compound  space group  theory  enthalpy of formation [eV per atom]
TiZrBi  No. 129  PET-OMat-S (machine-learned potential)  -0.1